Calculated properties

| crystal | symmetry | case | functional | result |
|---|---|---|---|---|
| Cs2PbO3 | Cmcm | - | r²SCAN+rVV10 | shear modulus G 14 GPa; elastic modulus (E) 39 GPa |
| Sr3PtI4 | P6_3/m | - | r²SCAN+rVV10 | magnetic moment 0.00 μ_B/atom |
| Rb2AgInI6 | P2_1/c | - | HSE06 hybrid DFT | theoretical smallest valence-to-conduction band separation at the same k-point 1.36 eV |
| Ba5Pt2Tl | I4/mcm | - | r2SCAN meta-GGA | volume 37.4 A^3/atom |
| N2S5O3 | P1 | no spin | r²SCAN+D4 | enthalpy of formation -0.16 eV per atom |
| Ba2BeH6 | C2 | - | HSE06 hybrid DFT | theoretical smallest valence-to-conduction band separation at the same k-point 4.23 eV |
| Li6BeON2 | R-3m | - | HSE06 hybrid DFT | theoretical smallest valence-to-conduction band separation at the same k-point 3.82 eV; volumetric mass density 1.78 g cm⁻³ |
| LiGaF4 | C222_1 | - | DFT (PBE) | enthalpy of formation -2.69 eV per atom |